Calculated properties

NbCr in #221, neutral Cr antisite on the Nb site (Cr_Nb), 32-atom cell | DFT-r2SCAN | mean radial displacement of the defect's first coordination shell (positive outward): -0.062 angstrom | maximum host-atom displacement: 0.062 angstrom
ZrNbCo4 in #216, neutral Zr antisite on the Co site (Zr_Co), 24-atom cell | DFT-r2SCAN | mean radial displacement of the defect's first coordination shell (positive outward): 0.089 angstrom | maximum host-atom displacement: 0.112 angstrom
La9Co2Sn3 in #164, neutral Sn vacancy (V_Sn) (site 1 of 2), 28-atom cell | DFT-r2SCAN | mean radial displacement of the defect's first coordination shell (positive outward): 0.098 angstrom | maximum host-atom displacement: 0.196 angstrom
TaW2 in #139, neutral Ta antisite on the W site (Ta_W), 27-atom cell | DFT-r2SCAN | mean radial displacement of the defect's first coordination shell (positive outward): 0.020 angstrom | maximum host-atom displacement: 0.020 angstrom
Hf4ZrSe10 in #12, neutral Se vacancy (V_Se) (site 1 of 3), 45-atom cell | r2SCAN+D3(BJ) | mean radial displacement of the defect's first coordination shell (positive outward): 0.376 angstrom | maximum host-atom displacement: 0.379 angstrom
BaPtAl6 in #123, neutral Pt vacancy (V_Pt), 32-atom cell | DFT-r2SCAN | mean radial displacement of the defect's first coordination shell (positive outward): 0.004 angstrom | maximum host-atom displacement: 0.064 angstrom
YAl6 in P4/nbm, neutral Y-on-Al antisite (5-fold site), 28-atom cell | DFT-r2SCAN | mean radial displacement of the defect's first coordination shell (positive outward): 0.495 angstrom | maximum host-atom displacement: 1.790 angstrom
Zn8SSe7 in #1, neutral Se vacancy (V_Se) (site 1 of 5), 32-atom cell | DFT-r2SCAN | mean radial displacement of the defect's first coordination shell (positive outward): -0.269 angstrom | maximum host-atom displacement: 0.736 angstrom
V3Mo5N8 in #10, neutral Mo vacancy (Vac_Mo) (site 1 of 4), 32-atom cell | DFT-r2SCAN | mean radial displacement of the defect's first coordination shell (positive outward): 0.058 angstrom | maximum host-atom displacement: 0.305 angstrom
YScN2 in #5, neutral Y antisite on the Sc site (Y_Sc) (site 1 of 3), 36-atom cell | DFT-r2SCAN | mean radial displacement of the defect's first coordination shell (positive outward): 0.062 angstrom | maximum host-atom displacement: 0.068 angstrom
MgPbSnS3 in #156, neutral Mg vacancy (V_Mg), 24-atom cell | DFT-HSE06 | mean radial displacement of the defect's first coordination shell (positive outward): 0.231 angstrom | maximum host-atom displacement: 0.315 angstrom
LaRu2GeSi in #107, neutral La vacancy (V_La), 25-atom cell | DFT-r2SCAN | mean radial displacement of the defect's first coordination shell (positive outward): 0.001 angstrom | maximum host-atom displacement: 0.026 angstrom
HfSnPt2S8 in #1, neutral S antisite on the Pt site (S_Pt) (site 2 of 2), 24-atom cell | r2SCAN+D3(BJ) | mean radial displacement of the defect's first coordination shell (positive outward): 0.081 angstrom | maximum host-atom displacement: 0.174 angstrom
YSc4N5 in C2/m, neutral Y-on-Sc antisite (site 2 of 2), 30-atom cell | DFT-r2SCAN | mean radial displacement of the defect's first coordination shell (positive outward): 0.063 angstrom | maximum host-atom displacement: 0.065 angstrom
NbCoTe2 in P3m1, neutral Co-on-Nb antisite, 36-atom cell | r2SCAN+rVV10 | mean radial displacement of the defect's first coordination shell (positive outward): 0.024 angstrom | maximum host-atom displacement: 0.087 angstrom
La2Ni3Zn5 in #115, neutral Ni vacancy (V_Ni) (4-fold site), 30-atom cell | DFT-r2SCAN | mean radial displacement of the defect's first coordination shell (positive outward): 0.059 angstrom | maximum host-atom displacement: 0.128 angstrom
CaLa5Au6 in #12, neutral Au vacancy (V_Au) (next to 6 Au, 2 Ca and 6 La), 24-atom cell | DFT-r2SCAN | mean radial displacement of the defect's first coordination shell (positive outward): -0.027 angstrom | maximum host-atom displacement: 0.129 angstrom
Ti2Co4Al3 in P-3m1, neutral Ti-on-Co antisite (8-fold site), 36-atom cell | DFT-r2SCAN | mean radial displacement of the defect's first coordination shell (positive outward): 0.076 angstrom | maximum host-atom displacement: 0.114 angstrom
Ge3Si4 in R-3m, neutral Si vacancy (site 4 of 4), 42-atom cell | DFT-r2SCAN | mean radial displacement of the defect's first coordination shell (positive outward): -0.313 angstrom | maximum host-atom displacement: 0.464 angstrom
V4Mo3Fe in #123, neutral Mo vacancy (Vac_Mo) (8-fold site), 32-atom cell | DFT-PBEsol | mean radial displacement of the defect's first coordination shell (positive outward): -0.011 angstrom | maximum host-atom displacement: 0.021 angstrom
Sr2InAs2 in #9, neutral As antisite on the In site (As_In), 30-atom cell | DFT-r2SCAN | mean radial displacement of the defect's first coordination shell (positive outward): 0.079 angstrom | maximum host-atom displacement: 0.460 angstrom
FeSeO3F in #14, neutral Se antisite on the Fe site (Se_Fe), 48-atom cell | DFT-r2SCAN (remark: not the ground state) | mean radial displacement of the defect's first coordination shell (positive outward): 0.051 angstrom | maximum host-atom displacement: 0.386 angstrom
Ba3Ti2O6 in I4/mmm, neutral Ba vacancy (9-fold site), 44-atom cell | DFT-r2SCAN | mean radial displacement of the defect's first coordination shell (positive outward): 0.086 angstrom | maximum host-atom displacement: 0.136 angstrom
RbTaSBr4 in #5, neutral Br vacancy (V_Br) (3-fold site), 28-atom cell | r2SCAN+D3(BJ) | mean radial displacement of the defect's first coordination shell (positive outward): 0.197 angstrom | maximum host-atom displacement: 0.466 angstrom